Simulation summary

LAK on r2SCAN geometries predicts that an O atom (bonded to 1 In, 2 Ga and 1 Zn; 2.49 Å from the defect) at an O vacancy holding one H (charge -1; as H on metal; the missing O was bonded to 2 Ga and 1 Zn; nearest metals In at 2.0 Å, In at 2.1 Å, In at 2.4 Å, Ga at 2.8 Å and Ga at 3.5 Å) in a-InGaZnO4 (remark: such values missed their lab check; a learned potential made the glass; it may ionize in a larger cell; metals trap two of the electrons, and in HSE06 such forms are almost never as stable as charge +1) has a ¹⁷O quadrupole coupling constant (C_Q) of 1.54 MHz.